[r²SCAN+rVV10] zinc blende Al0.67Sc0.33N with Zn on 12.5% of the cation sites and compensating vacancies on 4.17% of the N sites, stress-free, one quasi-random Al26Sc16Zn6N46 cell: effective coordination number of Al = 3.9, mean bond length of Al = 1.906 Å, effective coordination number of Sc = 3.8, mean bond length of Sc = 2.070 Å, effective coordination number of Zn = 3.2, mean bond length of Zn = 1.963 Å
[r²SCAN+rVV10] wurtzite AlN co-doped with Mg (16.7% of cation sites) and Zr (16.7% of cation sites), (0001) film at 0% biaxial strain, one quasi-random Al32Mg8Zr8N48 cell: effective coordination number of Al = 3.9, mean bond length of Al = 1.903 Å, effective coordination number of Mg = 3.9, mean bond length of Mg = 2.063 Å, effective coordination number of Zr = 4.0, mean bond length of Zr = 2.063 Å
[r²SCAN+rVV10] wurtzite AlN with B on 16.7% of the cation sites, (0001) film at +1% biaxial strain, one quasi-random Al40B8N48 cell: effective coordination number of Al = 4.0, mean bond length of Al = 1.886 Å, effective coordination number of B = 3.9, mean bond length of B = 1.656 Å, effective coordination number of N = 3.7, mean bond length of N = 1.823 Å
[r²SCAN+rVV10] h-BN-like Al0.67Sc0.33N with 16.7% B substitution on the cation sublattice, layers constrained to be planar, clamped to the wurtzite phase's (0001) plane at -1% biaxial strain, one quasi-random Al24Sc16B8N48 cell: effective coordination number of Al = 3.5, mean bond length of Al = 1.854 Å, effective coordination number of Sc = 4.1, mean bond length of Sc = 2.059 Å, effective coordination number of B = 2.6, mean bond length of B = 1.438 Å
[r²SCAN+rVV10] polar o-Hf0.5Zr0.5O2 co-doped on the cation sublattice with Al (3.12%) and Ta (3.12%), stress-free, one quasi-random Hf15Zr15AlTaO64 cell: effective coordination number of Al = 5.6, mean bond length of Al = 1.969 Å, effective coordination number of Hf = 6.7, mean bond length of Hf = 2.128 Å, effective coordination number of Zr = 6.7, mean bond length of Zr = 2.142 Å
[r²SCAN+rVV10] tetragonal P42/nmc HfO2 with Al substituting 3.12% of the cation sites and F substituting 1.56% of the anion sites, stress-free, one quasi-random Hf31AlO63F cell (remark: the tetragonal cell is distorted, and is tetragonal only on average; the atoms moved further after the cell was relaxed, which leaves some stress): effective coordination number of Al = 4.7, mean bond length of Al = 1.831 Å, effective coordination number of Hf = 6.6, mean bond length of Hf = 2.126 Å, effective coordination number of O = 3.3, mean bond length of O = 2.115 Å
[r²SCAN+rVV10] wurtzite AlN co-doped with B (16.7% of cation sites) and Y (16.7% of cation sites), stress-free, one quasi-random Al32B8Y8N48 cell: effective coordination number of Al = 3.9, mean bond length of Al = 1.897 Å, effective coordination number of B = 3.0, mean bond length of B = 1.517 Å, effective coordination number of Y = 4.3, mean bond length of Y = 2.239 Å
[r²SCAN+rVV10] h-BN-like AlN with 33.3% Lu substitution on the cation sublattice, layers constrained to be planar, clamped to the wurtzite phase's (0001) plane at -2% biaxial strain, one quasi-random Al32Lu16N48 cell: effective coordination number of Al = 3.3, mean bond length of Al = 1.812 Å, effective coordination number of Lu = 4.1, mean bond length of Lu = 2.107 Å, effective coordination number of N = 2.9, mean bond length of N = 1.854 Å
[r²SCAN+rVV10] h-BN-like Al0.75Sc0.25N with 16.7% La substitution on the cation sublattice, layers constrained to be planar, clamped to the wurtzite phase's (0001) plane at 0% biaxial strain, one quasi-random Al28Sc12La8N48 cell: effective coordination number of Al = 3.5, mean bond length of Al = 1.871 Å, effective coordination number of La = 3.8, mean bond length of La = 2.310 Å, effective coordination number of Sc = 4.0, mean bond length of Sc = 2.068 Å
[r²SCAN+rVV10] polar orthorhombic (Pca21) Hf0.5Zr0.5O2 with Al on 6.25% of the cation sites, Ga on 6.25% of the cation sites and compensating vacancies on 3.12% of the O sites, stress-free, one quasi-random Hf14Zr14Al2Ga2O62 cell (remark: the polar phase is strongly distorted): effective coordination number of Al = 4.9, mean bond length of Al = 1.889 Å, effective coordination number of Hf = 6.3, mean bond length of Hf = 2.114 Å, effective coordination number of Zr = 6.4, mean bond length of Zr = 2.127 Å
[r²SCAN+rVV10] hexagonal wurtzite Al0.67Sc0.33N with 4.17% anion-site P doping, stress-free, one quasi-random Al32Sc16P2N46 cell: effective coordination number of Al = 3.9, mean bond length of Al = 1.910 Å, effective coordination number of Sc = 3.9, mean bond length of Sc = 2.094 Å, effective coordination number of N = 3.8, mean bond length of N = 1.948 Å
[r²SCAN+rVV10] (Ca, Ge) co-doped layered hexagonal AlN with 8.33% Ca and 8.33% Ge on the cation sites, layers held flat, stress-free, one quasi-random Al40Ca4Ge4N48 cell: effective coordination number of Al = 4.5, mean bond length of Al = 1.956 Å, effective coordination number of Ca = 4.9, mean bond length of Ca = 2.207 Å, effective coordination number of Ge = 4.8, mean bond length of Ge = 1.950 Å
[r²SCAN+rVV10] hexagonal wurtzite AlN containing yttrium on 8.33% of cation sites, arranged as whole columns along [0001], stress-free, Al44Y4N48 cell: effective coordination number of Al = 4.0, mean bond length of Al = 1.897 Å, effective coordination number of Y = 4.2, mean bond length of Y = 2.228 Å, effective coordination number of N = 3.8, mean bond length of N = 1.903 Å
[r²SCAN+rVV10] wurtzite AlN with 16.7% Lu on the cation sublattice, (0001) film at -1% biaxial strain, one quasi-random Al40Lu8N48 cell: effective coordination number of Al = 4.0, mean bond length of Al = 1.896 Å, effective coordination number of Lu = 4.0, mean bond length of Lu = 2.140 Å, effective coordination number of N = 3.8, mean bond length of N = 1.914 Å
[r²SCAN+rVV10] rock salt AlN with Ca on 8.33% of the cation sites and Zr on 8.33% of the cation sites, stress-free, one quasi-random Al40Ca4Zr4N48 cell: effective coordination number of Al = 5.7, mean bond length of Al = 2.049 Å, effective coordination number of Zr = 5.8, mean bond length of Zr = 2.154 Å, effective coordination number of Ca = 5.9, mean bond length of Ca = 2.249 Å
[r²SCAN+rVV10] rock-salt Al0.75Sc0.25N doped with 4.17 at.% Lu (cation basis), stress-free, one quasi-random Al34Sc12Lu2N48 cell: effective coordination number of Al = 5.8, mean bond length of Al = 2.067 Å, effective coordination number of Sc = 5.9, mean bond length of Sc = 2.161 Å, effective coordination number of Lu = 5.9, mean bond length of Lu = 2.194 Å